Computed values

* InScS2Te (space group No. 44): GGA-PBE (remark: without LO-TO splitting) highest-frequency Γ mode without LO–TO splitting 351 cm⁻¹
* ZrMo2N3 (space group No. 164), (0001) plane strained biaxially by -1%: GGA-PBE calculated band-gap energy 0.00 eV
* rutile HfO2 (space group P42/mnm), +1% uniaxial strain along [110]: GGA-PBEsol unit cell dimension a 4.856 Å, lattice parameter c 3.199 Å, crystal density 9.267 g/cm^3, mean nearest-neighbour (NN) spacing 2.086 Å, minimum first-shell distance around Hf 2.082 Å, maximum first-shell Hf–neighbour separation r_max 2.102 Å [measured: unstrained HfO2 (tetragonal, P42/nmc): density 10.01 g/cm³ (theoretical density)]
* Cs-I: r²SCAN bulk modulus K 2 GPa [measured: bulk modulus 2 GPa (measurement temperature between 1 and 300 K)]
* K2NiF4-type ZrSr2O4: DFT-LDA volume 14.9 Å^3/atom
* V4TiSi3 (space group No. 140), (001) plane strained biaxially by -1.5%: r²SCAN volume 13.0 Å^3/atom
* Hf2InKSe6 (space group No. 38): PET-OMat-S (machine-learned potential) volume 29.4 Å^3/atom
* VNbTiSi6 (space group No. 3): SevenNet-l3i5 (machine-learned potential) (remark: without LO-TO splitting) highest-frequency Γ mode without LO–TO splitting 398 cm⁻¹